Calculated properties

Within r²SCAN+rVV10, TaN(10-10) (P-62m) grown on tetragonal TeO2(110) is found to have a shortest film–substrate distance of 1.89 Å and an interface dipole Δ of 0.72 eV.
Pnnm Pd2B(010) on I4/mmm Ca4Bi2O(001) was studied in r²SCAN+rVV10, where its shortest film–substrate distance equals 2.71 Å and its interface dipole Δ equals 0.59 eV.